amorphous HfO2 film surface with an areal OH density of 6.7/nm², reaction [C6H6N]* + Hf(NO3)4 → NO3* + [C6H6N]Hf(NO3)3 at a full inhibitor layer of aniline (bound by aniline + OH* → C6H6N* + H2O; 4.2 per nm²), in-plane cell area 1.19 nm² by HSE06-D3(BJ)//r2SCAN+rVV10 (remark: not checked against measurements; from a constrained structure, not a true saddle; one patch of a glass that a learned potential made; the true top may be higher) => E_TS relative to the separated reactants 1.18 eV
bare Ru(0001), reaction Ni(dmap)2 → C10H23N2NiO2* + H* (by C-H scission; Ni(dmap)2 = bis(1-dimethylamino-2-propoxo)nickel), 1.57 nm² cell by optB88-vdW//r2SCAN+rVV10 (remark: r2SCAN+rVV10 missed its lab check on barriers) => E_TS relative to the separated reactants -2.29 eV